According to r2SCAN molecular dynamics, one impact of a neutral 25 eV He atom on clean W(100) (incident along the normal, on a line that passes 1.87 Å from W at the top and 1.94 Å from W at the top, slab at 0 K) (remark: not checked against measurements; one trajectory, not a mean) has a residual broken-bond count in the slab of 0.00.

At the r2SCAN+rVV10 level, CoCp(CO)2 adsorbed on bare TiN(100) (coverage 0.86 per nm², intact) (remark: partly dissociated, with a bond stretched by over 18%) shows a net QTAIM charge of the adsorbate of -0.94 e and an adsorbate-induced work function change of 1.11 eV.

According to transition-state theory on r2SCAN+rVV10, bis(ethylbenzene)molybdenum adsorbed on a full inhibitor layer of butylphosphonic acid (bound by BuPO3H2 + OH* → PC4H10O3* + H2O; 3.4 per nm²), less one molecule per cell, on non-crystalline SiO2 with 4.1 surface OH groups per square nanometer (1.45 nm² cell) (remark: not checked against measurements; a better pose may have been missed; one patch of a glass that a learned potential made; the slab has a lower form; with estimated vibrations) has an Arrhenius E_des for intact molecular desorption at 250 °C of 0.76 eV, a log10(ν_des / s⁻¹) for desorption of the intact molecule at 250 °C of 18.4, a log10 of the rate constant for non-dissociative desorption in s⁻¹ at 150 °C of 9.4, a log10 of the rate constant for non-dissociative desorption in s⁻¹ at 250 °C of 11.1 and a log10 of the rate constant for non-dissociative desorption in s⁻¹ at 350 °C of 12.3.

According to HSE06-D3(BJ)//r2SCAN+rVV10 with a ωB97M-V cluster correction, the etch step (*Si)SiF3 + HF(g) + NH3(g) → *SiH + NH3(g) + SiF4(g) (HF breaking the last Si-Si back bond, with NH3 as the proton's relay; once the site has reacted with 2 HF) on H/Si(110) at a coverage of one H on every top-layer Si atom (1.25 nm² cell) (remark: not checked against measurements) has an E_coads (both molecules before reaction, negative when bound) of -0.83 eV.

According to transition-state theory on r2SCAN+rVV10, the reaction Ru(tmm)(CO)3 → Ru(tmm)(CO)2* + CO (Ru(tmm)(CO)3 = tricarbonyl(trimethylenemethane)ruthenium) at a full inhibitor layer of butylphosphonic acid (bound by BuPO3H2 + OH* → PC4H10O3* + H2O; 5.4 per nm²), less one molecule per cell, on non-crystalline Al2O3 with 7.2 surface OH groups per square nanometer (1.11 nm² cell, gas at 10 Pa) (remark: not checked against measurements; a structure isn't fully relaxed; from a constrained structure, not a true saddle; one patch of a glass that a learned potential made; other bonds change too; the final products' energy is unknown; the reference layer relaxed to a lower form; the slab has a lower form; with estimated vibrations) has a common logarithm of the net per-site reaction rate in s⁻¹ at 150 °C, competition from other reactions ignored of -69.6, a common logarithm of the net per-site reaction rate in s⁻¹ at 250 °C, competition from other reactions ignored of -56.3 and a common logarithm of the net per-site reaction rate in s⁻¹ at 350 °C, competition from other reactions ignored of -47.3.

According to ωB97M-V/SMD//B3LYP-D4 with no outer waters, [Mn(NH2OH)(OH)(H2O)4]⁺ in aqueous solution (octahedral, sextet, ligand bound by 1 amine N, protonated at O on N; ligand, in any protonation state: hydroxylamine) has a WBI(Mn–N_amine) of 0.17, a Wiberg index for the manganese–hydroxide bond of 0.27, a lowest Mn–O(H2O) WBI of 0.13 and a maximum Mn–OH₂ Wiberg bond index of 0.14.

According to r2SCAN+rVV10, monoclinic (P21/c) ZrO2 with Al on 12.5% of the cation sites, Si on 6.25% of the cation sites and compensating vacancies on 3.12% of the O sites (stress-free, one quasi-random Zr26Al4Si2O62 cell) has an ECN of Al of 5.0, a mean bond distance of Al to its bonded neighbours of 1.883 Å, an ECN of Zr of 6.3, a mean bond distance of Zr to its bonded neighbours of 2.119 Å, an ECN of Si of 4.6 and a mean bond distance of Si to its bonded neighbours of 1.738 Å.

According to HSE06 on r2SCAN geometries, an O atom (bonded to 1 Ga and 2 Zn; 3.85 Å from the defect) at an O vacancy holding one H (charge -1; as H on metal; the missing O was bonded to 1 Ga and 3 Zn; nearest metals Zn at 1.4 Å, Zn at 1.4 Å, Zn at 1.6 Å, Zn at 3.4 Å and Zn at 3.4 Å) in amorphous In-Ga-Zn oxide (In:Ga:Zn = 1:3:6) (remark: such values missed their lab check; a learned potential made the glass; metals trap two of the electrons, and in HSE06 such forms are almost never as stable as charge +1) has a ¹⁷O quadrupole coupling constant (C_Q) of 5.75 MHz.